* A-type La$_2$O$_3$, germanium substitutional on lanthanum complexed with a germanium substitutional on lanthanum, charge +1, spin 1/2, about C1 symmetry, nucleus: Ge with 3 O at 1.80 to 1.87 Å, part of the defect and with the most spin: HSE06 hybrid DFT (remark: this charge is never the stable one; the isotropic part lacks core polarization) principal HFCC A(⁷³Ge), smallest in magnitude -596 MHz, ⁷³Ge principal hyperfine coupling constant of intermediate magnitude -597 MHz, ⁷³Ge A-tensor eigenvalue of largest magnitude -654 MHz
* CH$_3$CH(CH$_3$)OH(ads) → CH$_3$CH(CH$_3$)O(ads) + H(ads) on Rh(111) at a CH$_2$CHCH$_2$ precoverage of 3.0 nm⁻², in-plane cell area 1.01 nm²: r²SCAN+rVV10//rev-vdW-DF2 (remark: the same calculation in rev-vdW-DF2 missed its lab check on clean surfaces' barriers; any barrier to entering the layer is left out; the slab's lower magnetic state isn't used) TS energy vs. gas-phase reactant -0.15 eV
* rearranged amorphous SiO$_2$ with OH, then modified by adding 0.7 HF per nm², recoil ejection of Si(OH)2 from the surface, E$_{recoil}$ = 16.64 eV applied to Si(OH)$_2$ as a whole along the outward surface normal, 2 Si-O surface bonds, Si 2.52 Å below the topmost atom, 1.45 nm² cell, 0 K, single trajectory, desorbing fragment = kicked atoms and any ligands dragged along, minus those lost: r²SCAN molecular dynamics (remark: a learned potential made the glass) fragment rise at 7.54 fs 0.53 Å, fragment rise at 15.09 fs 1.00 Å, fragment rise at 24.29 fs 1.51 Å, fragment rise at 36.28 fs 2.04 Å, fragment rise at 48.28 fs 2.51 Å, fragment rise at 63.28 fs 3.01 Å
* a shorted capacitor of polar (Pca21) HfO2 (001) between Mo(110) electrodes, 8 cation planes thick, bcc Mo strained to fit the film, abrupt single-domain model, polarization counted from cubic fluorite, with 1/2 O removed and 1/2 N added for each outermost cation at its top interface, polarized away from the top interface: r²SCAN+rVV10 (remark: the same calculation in HSE06 missed its lab check) φ$_{Bn}$ at the interface where P points from the electrode into the film 2.09 eV, n-type Schottky barrier with polarisation pointing towards the interface 2.36 eV, φ$_{Bp}$ at the interface where P points from the electrode into the film 2.88 eV, hole barrier height for polarization directed toward the interface 2.61 eV